At the HSE06 level, LuLiO2 (Fd-3m, No. 227) shows a computed Eg^dir of 5.82 eV.
At the r²SCAN+rVV10 level, OsKCl6 (C2/m, No. 12) shows a computed Eg^dir of 1.18 eV.
According to r²SCAN+U, KSrFeIrO6 (I-4) has a computed Eg^dir of 0.69 eV.
According to HSE06, LiAlS2O8 (C2, No. 5) has a computed Eg^dir of 7.86 eV.
According to HSE06, Cd2TeI2 (P3m1, No. 156) has a computed Eg^dir of 1.30 eV.
At the r²SCAN+U level, LiMn2AsO6 (P1) shows a computed Eg^dir of 1.67 eV.
According to HSE06, AuCuBr4 (P31m, No. 157) has a computed Eg^dir of 1.34 eV.
According to HSE06, Co3Mg2O6 (C2/m, No. 12) has a computed Eg^dir of 3.16 eV.